crystal	space group	system	theory	crystal density [g/cm³]	E$_{coh}$ [eV/atom]
ThNI	Pmmn, No. 59	spin polarization neglected	r2SCAN+rVV10	6.87	6.10